Q: What does HSE06 at r²SCAN's lattice give for substitutional beryllium on the gallium site complexed with a missing oxygen atom in β-gallium sesquioxide in C2/m (q = -1, 6-coordinate Ga and 3-coordinate O sites, point group C1 (approximately Cs))?
A: The average Be–O bond length over 3 bonds to the defect Be is 1.581 Å.